{"compound": "nickel monosilicide", "space_group": "Pnma", "system": "isostructural with MnP, axes chosen so that b < a < c, one-dimensional strain normal to (010), lateral dimensions held constant", "method": "r²SCAN", "volume change (at 1.2% tensile strain) [%]": 1.2, "volume change (at 3% tensile strain) [%]": 3.0, "volume change (at 6% tensile strain) [%]": 6.0, "volume change (at 9% tensile strain) [%]": 9.0, "volume change (at 12% tensile strain) [%]": 12.0}
{"compound": "bulk solid phase of AlF3", "space_group": "R-3c", "system": "etch reaction AlF3(s) + 3 Hdmae(g) → Al(dmae)3(g) + 3 HF(g) (dmae = 2-dimethylaminoethoxide)", "method": "ωB97M-V//r2SCAN+rVV10", "remark": "only r2SCAN+rVV10 has a lab check's verdict", "overall reaction energy per atom removed [eV]": 2.95}
{"compound": "loss of H⁺ from [Cr(SO4)(H2O)5]⁺ to give [Cr(SO4)(OH)(H2O)4] in water", "system": "ligand, in any protonation state: sulfate", "method": "r2SCAN-D4/SMD//B3LYP-D4 with 12 explicit outer waters", "remark": "the same calculation in ωB97M-V/SMD missed its lab check; the method's mean absolute error on like measurements is 2.6 log units; a structure keeps a stray imaginary mode", "pKa at 25 °C": 4.5}
{"compound": "Al4Sb3As", "space_group": "P-43m", "system": "F at the As position, ordered alloy, chemical potentials referenced to the elemental phases", "method": "r2SCAN+rVV10 with HSE06 band edges", "remark": "not checked against measurements", "formation energy with Fermi level in mid gap [eV]": -1.08, "most stable charge with Fermi level in mid gap [e]": 0.00}
{"compound": "silicon", "system": "substitutional Au impurity complexed with a vanadium interstitial, charge -1, spin 3/2, about C3v symmetry, nucleus: Si with 4 Si at 2.36 to 2.43 Å and 1 V at 2.72 Å, 2.72 Å from the atom with the most spin, mean of 3 alike", "method": "DD-PBE0 on HSE06 geometries", "remark": "sensitive to the k-mesh; the isotropic part lacks core polarization", "isotropic ²⁹Si hyperfine coupling a [MHz]": 4.65, "axial ²⁹Si hyperfine coupling b (A∥ = a + 2b) [MHz]": -2.71}
{"compound": "SnSSe on ZrS2 with the S plane at the interface (S-Sn-Se upward), AbC AbC stacking", "system": "atomic planes listed from the bottom, A/B/C for anions, layers strained to share one in-plane unit cell", "method": "HSE06 on r2SCAN+rVV10 geometries", "remark": "not checked against measurements", "computed band gap [eV]": 1.58}
{"compound": "bare Ta(110) substrate", "system": "ordered monolayer of the amine C10H6F17N (R-NH2 → RNH2*, R = 1H,1H,2H,2H-perfluorodecyl), 1-molecule cell, 2.61 molecules/nm²", "method": "rev-vdW-DF2", "remark": "this kind of calculation missed its lab check; such changes were mostly too negative", "change in work function on coating [eV]": -1.39}
{"compound": "interstitial O at the Σ3 (112)[1-10] symmetric tilt grain boundary in L12 Al3Sc", "system": "solute coverage 0.61 atoms/nm²", "method": "GGA-PBEsol", "remark": "not checked against measurements", "segregation energy from the same sort of site in bulk Al3Sc (negative if bound) (most stable site) [eV]": -1.11}
{"compound": "a-SiO2 with Si-CH3 species at an areal density of 4.1 nm⁻²", "system": "etch step (*O)2Si(CH3)2 + HF(g) + NH3(g) → (*O)SiF(CH3)2 + *OH + NH3(g) (HF breaking the Si-O back bond, with NH3 as the proton's relay), reacting Si: initial d(Si-O) = 1.64, 1.65 Å, d(Si-C) = 1.84, 1.85 Å, 1.64 Å bond broken, 1.45 nm² supercell", "method": "rev-vdW-DF2//r2SCAN+rVV10", "remark": "r2SCAN+rVV10 missed its lab check on barriers; may include the release of crowding strain; one patch of a glass that a learned potential made; one site of one small amorphous model", "activation barrier (from the adsorbed state) [eV]": 0.83, "transition-state energy (relative to the separated reactants) [eV]": -0.37, "reverse barrier (from the adsorbed products) [eV]": 0.70}
{"compound": "fluorine interstitial (F_i) in a-In-Ga-Zn-O with In:Ga:Zn = 1:1:2", "method": "HSE06 (relaxed in HSE06)", "remark": "a learned potential made the glass; not checked against measurements; a lower hop is often missed; one hop doesn't show how mobile it is", "standard deviation over sites of the lowest single-hop barrier (charge -1, F moves to another place) [eV]": 0.35}
{"compound": "aqueous reduction [WOF3(OH)(H2O)] + H⁺ + e⁻ → [WOF3(H2O)2]", "method": "r2SCAN-D4/SMD//B3LYP-D4 with 12 explicit outer waters", "remark": "the method's mean absolute error on like measurements is 0.30 V", "standard reduction potential vs SHE [V]": -0.74}
{"compound": "ScAl", "space_group": "Pm-3m", "system": "free-standing (111) nanofilm (thickness 0.68 nm), conduction along [1-21] at 300 K, 7 layers of atoms, each face ending in aluminum", "method": "RPBE on rescaled r2SCAN geometries", "remark": "not checked against measurements", "ballistic conductance per width [G₀/nm]": 3.21, "ballistic conductance per cross-sectional area [×10¹⁵ S/m²]": 0.360, "ratio to the bulk's ballistic conductance per area": 0.940, "ratio to the bulk's conductivity (at the same constant relaxation time)": 0.623}
{"compound": "reaction Ru(chd)(CO)3(g) + 4/3 O3(g) → Ru(s) + C6H6(g) + 3 CO2(g) + H2O(g)", "system": "chd: 1,3-cyclohexadiene", "method": "RPBE//rev-vdW-DF2", "remark": "this method missed its lab check, putting depositions too far uphill", "electronic reaction energy [eV]": -11.35, "reaction free energy with each gas at 1 bar (200 °C) [eV]": -12.89, "reaction free energy with each gas at 1 bar (300 °C) [eV]": -13.21, "reaction free energy with each gas at 1 bar (400 °C) [eV]": -13.53}
{"compound": "amorphous Ga-Zn oxide (Ga:Zn = 1:2)", "system": "O atom (bonded to 1 Ga and 2 Zn at 1.81 to 1.95 Å), defect-free, quenched sample 3", "method": "r2SCAN with semicore states", "remark": "such values missed their lab check; a learned potential made the glass", "quadrupole coupling C_Q of ¹⁷O [MHz]": 5.44}
{"compound": "a single Ti adatom on Ir(100)", "method": "transition-state theory on PBEsol with r2SCAN+rVV10's prefactor", "remark": "the same calculation in r2SCAN+rVV10 missed its lab check on barriers", "rate per path of hopping in the easiest direction (25 °C) [s⁻¹]": 3.1e-05, "rate per path of hopping in the easiest direction (100 °C) [s⁻¹]": 0.082, "rate per path of hopping in the easiest direction (250 °C) [s⁻¹]": 650, "rate per path of hopping in the easiest direction (400 °C) [s⁻¹]": 95000}
{"compound": "gallium arsenide", "system": "P interstitial, q = -1", "method": "HSE06 (partly with r2SCAN force constants) + T-matrix", "remark": "not checked against measurements; the defect's scattering is probably a little low; a charged defect's resonance can depend on the cell's size; from a small supercell, whose images affect the defect strongly", "lowest resonant phonon-scattering frequency (sharp or broad, from the scattering phase shifts) [THz]": 1.7}
{"compound": "CCHCHCC adsorbed on the Si/Ti-terminated Ti5Si3(0001) surface", "method": "r2SCAN+rVV10//rev-vdW-DF2", "remark": "the same calculation in rev-vdW-DF2 missed its lab check; run without spin, with rev-vdW-DF2's change with spin added", "formation energy (against CH4(g) and H2(g)) [eV]": 5.90}
{"compound": "interstitial H near the interfaces of HfO2 on an interfacial SiO2 layer on Si(001)", "system": "0.5 Å into amorphous SiO2 from interface 4 (lower Si(001)/SiO2 interface), bonded to 1 O at charge +1 and to 1 Si at charge -1", "method": "HSE", "remark": "one site in one model; one charge is only metastable; its rebonding leaves an atom further out short of a bond; its depth differs with its charge; this method missed its lab check", "transition level above valence band of Si (0/-1) [eV]": -0.23, "transition level below conduction band of Si (0/-1) [eV]": 1.36, "transition level above valence band of amorphous HfO2 (0/-1) [eV]": 2.98, "transition level below conduction band of amorphous HfO2 (0/-1) [eV]": 2.57, "transition level above valence band of amorphous SiO2 (0/-1) [eV]": 3.55, "transition level below conduction band of amorphous SiO2 (0/-1) [eV]": 3.92}
{"compound": "As vacancy near the pseudomorphic Al0.25Ga0.75As/GaAs(001) interface", "system": "depth in Al0.25Ga0.75As = 5.0 Å relative to interface 1, first-shell neighbours 1×Al, 3×Ga", "method": "r²SCAN", "remark": "one site in one model; the same calculation in HSE06 missed its lab check", "effective correlation energy U (charge +2) [eV]": -0.26}
{"compound": "TiC", "space_group": "Fm-3m", "system": "dissolved Bi, rich limits set by the pure elements or spontaneous vacancies, ignoring other compounds", "method": "RPBE on r2SCAN geometries", "remark": "the same calculation in r2SCAN missed its lab check", "equilibrium activation energy of diffusion by C vacancies, from its most stable site (Ti-rich) [eV]": 2.72, "equilibrium activation energy of diffusion by C vacancies, from its most stable site (C-rich) [eV]": 3.62}
{"compound": "m-phase Hf0.5Zr0.5O2 (P21/c) containing strontium at 3.12% and tantalum at 6.25% of all cations", "system": "fully relaxed, single Zr15Hf14Ta2SrO64 SQS", "method": "GGA-PBEsol", "remark": "not checked against measurements", "shortest edge of the pseudocubic cell [Å]": 5.118, "middle edge of the pseudocubic cell [Å]": 5.203, "longest edge of the pseudocubic cell [Å]": 5.284}
{"compound": "gaseous PMe2(OSiMe3)", "system": "name: dimethyl(trimethylsiloxy)phosphine", "method": "binary-encounter-Bethe (BEB) theory on G0W0 levels//ωB97X-D3(BJ)", "remark": "not checked against measurements", "total electron-impact ionization cross section at 10 eV [Å²]": 0.311, "total electron-impact ionization cross section at 12 eV [Å²]": 1.09, "total electron-impact ionization cross section at 15 eV [Å²]": 3.35, "total electron-impact ionization cross section at 20 eV [Å²]": 9.22, "total electron-impact ionization cross section at 30 eV [Å²]": 17.4, "total electron-impact ionization cross section at 50 eV [Å²]": 23.7}
{"compound": "the gas-phase protolysis SiH(CH3)2(OH) + H2O → SiH(CH3)(OH)2 + CH4", "method": "ωB97X-D3(BJ)", "Si-C distance (reacting bond in the first reactant) [Å]": 1.86, "Si-C Mayer bond order (reacting bond in the first reactant)": 1.12, "Hirshfeld charge on the Si in the first reactant [e]": 0.41, "H-O distance (reacting bond in the second reactant) [Å]": 0.96, "H-O Mayer bond order (reacting bond in the second reactant)": 1.00}
{"compound": "magnesium-doped zinc blende ZnS, 50 at.% on the cation sublattice", "system": "fully relaxed, single Zn24Mg24S48 SQS", "method": "r²SCAN", "remark": "not checked against measurements", "lattice constant a [Å]": 5.526}
{"compound": "interstitial H defect in the near-interface region of an amorphous HfO2/monolayer MoS2 stack", "system": "0.4 Å into the monolayer MoS2 from interface 2, bonded to 1 O at charge +1, bonded to 1 S at charge -1, Fermi level at the VBM of monolayer MoS2, against H2 molecules", "method": "HISS", "remark": "one site in one model; not checked against measurements", "formation energy (charge +1) [eV]": -2.98, "formation energy (charge 0) [eV]": 1.48, "formation energy (charge -1) [eV]": 3.30}
{"compound": "initially clean α-Al2O3(0001) after substitution of O by 2 Cl (5.1 nm⁻²)", "system": "recoil ejection of AlCl from the surface, kick along the outward normal to the group fragment of 1 Al and 1 Cl as a whole with ligands that it shared with its neighbours, which has 2 Al-O, 2 Al-Cl and 1 Cl-Al bonds to the surface and whose Al lies 4.32 Å below the highest atom, 1.37 nm² cell at 0 K", "method": "PBEsol on r2SCAN geometries", "remark": "not checked against measurements", "frozen-atom removal energy (to take neutral fragment of 1 Al and 1 Cl far away with every atom frozen) [eV]": 10.11}
{"compound": "polar orthorhombic zirconia", "system": "Co interstitial", "method": "DD-RSH-CAM", "remark": "a lower state may be missing; less sure for a partly filled d or f shell; a charge may not be stable; this method missed its lab check", "transition level above valence band (-2/-3) [eV]": 6.21, "transition level below conduction band (-2/-3) [eV]": 0.27}
{"compound": "gaseous Cu(acac)(N2)", "system": "name: (acetylacetonato)(dinitrogen)copper", "method": "G0W0@ωB97X-D3(BJ)//ωB97X-D3(BJ)", "remark": "not checked against measurements", "binding energy of occupied level 13 (counted from the highest, with levels of like energy grouped) [eV]": 14.2, "binding energy of occupied level 14 (counted from the highest, with levels of like energy grouped) [eV]": 14.8, "binding energy of occupied level 15 (counted from the highest, with levels of like energy grouped) [eV]": 15.8, "binding energy of occupied level 16 (counted from the highest, with levels of like energy grouped) [eV]": 16.0, "binding energy of occupied level 17 (counted from the highest, with levels of like energy grouped) [eV]": 16.7, "binding energy of occupied level 18 (counted from the highest, with levels of like energy grouped) [eV]": 17.2}
{"compound": "model 2 of an amorphous SiO2 film on amorphous InGaZnO4", "system": "Si atom (bonded to 3 O at 1.60 to 1.63 Å and 1 N at 1.74 Å; bonded to the added N; 3.3 Å into the amorphous SiO2 from the interface) at an O vacancy with added N (charge +1; 1.6 Å into the amorphous SiO2 from the interface) in a stack", "method": "HSE06 ΔSCF", "remark": "atoms' shifts narrowly missed their lab check; one small model of the interface; the frozen core made Si's shifts 12% too large in test molecules", "core-level Si 2p binding-energy shift (relative to the same atom without the defect) [eV]": 1.10}
{"compound": "gas-phase ligand-exchange reaction WO2(C2H5)Cl + Zn(C2H5)2 → WO2(C2H5)2 + Zn(C2H5)Cl", "method": "PBE0-D3(BJ)//ωB97X-D3(BJ)", "remark": "not checked against measurements; DFT didn't confirm the whole path; the saddle lies below the separated products; part of the path wasn't followed, so the barrier may be higher", "transition-state enthalpy at 298 K (relative to the separated reactants, singlet path) [kJ/mol]": -46.6}
{"compound": "amorphous In-Zn oxide (In:Zn = 1:1)", "system": "O atom (bonded to 3 In and 1 Zn; 3.06 Å from the defect) at an O vacancy holding one H (charge +1; as H on metal; the missing O was bonded to 2 In and 2 Zn; nearest metals Zn at 1.9 Å, In at 2.1 Å, Zn at 2.6 Å, In at 3.0 Å and In at 3.6 Å)", "method": "r²SCAN", "remark": "not checked against measurements; a learned potential made the glass; without the cell's charged background, about 0.2 eV higher per unit of positive charge; with the core hole its sign may differ", "initial-state O 1s binding-energy shift (relative to its element's mean in the defect-free film) [eV]": 0.09, "initial-state O 1s binding-energy shift (relative to the same atom without the defect) [eV]": 0.01}
{"compound": "N substituting for O near the a-HfO2/a-InGaZn4O7 interface", "system": "at a depth of 0.7 Å in amorphous HfO2 from interface 2, 3-fold coordinated by Hf", "method": "TASK", "remark": "one site in one model; a metastable level in HSE06; includes a wider rearrangement of the stack; not converged with the cell's size; the same calculation in HSE06 missed its lab check", "transition level above valence band of amorphous InGaZn4O7 (+2/+1) [eV]": 0.87}